Formula; Theory; Remark; Mass density [g/cm³]; Young's modulus (Y) [GPa]; Average cation coordination; Bond length averaged over all bonds [Å]; Formation energy per atom (E_form) [eV/atom]
glassy TiO2–Bi2O3 (94.7 mol% TiO2, 5.3 mol% Bi2O3); r²SCAN+rVV10; a learned potential made the glass; 4.556; 110; 5.72; 1.988; -3.13
amorphous La75Zr25 oxynitride with 8% N; r²SCAN+rVV10; a learned potential made the glass; 5.996; 89.7; 6.27; 2.386; -3.49